Calculated properties

Crystal & System & Method & Energy of substitution [eV] \\
\hline
PbFCl-type zirconium oxysulfide & Sc-for-Zr substitution, 1 in 8 & GGA-PBEsol & 0.93 \\